TM gives Pt2SrO6 [P-31m] a formation energy of -1.06 eV/atom.